crystal & symmetry & case & experiment & method & remark & net magnetization [μB/atom] \\
\hline
BaMnWO6 & P312 & - & - & r2SCAN & - & 0.33 \\
Cu$_3$Rh$_2$ & I4/mmm, tetragonal & under 8 GPa & - & TASK & doubtful & 0.32 \\
NiO$_3$Zr & R$\bar{3}$, rhombohedral & - & - & r2SCAN & - & 0.40 \\
Co$_2$Cu$_2$NiPt & P4/mmm, tetragonal & - & - & r2SCAN+SOC & - & 0.73 \\
CdMnP & P4/nmm, tetragonal & - & - & HSE06 & - & 1.37 \\
VZn$_3$ & P6$_3$/mmc, hexagonal & - & - & TPSS & - & 0.24 \\
rhombohedral LaFeO3 & R-3c & -1% uniaxial strain along [0001] & unstrained LaFeO3 (orthorhombic perovskite, Pnma): saturation moment per atom 0.0088 μB (single crystal, in a saturating field, weak ferromagnetic moment of canted antiferromagnet, bulk) & optB86b-vdW & - & 0.67 \\
Pd4CuIn & P3m1 & on the lattice of Ag4CuIn & - & HSE06 & - & 0.15 \\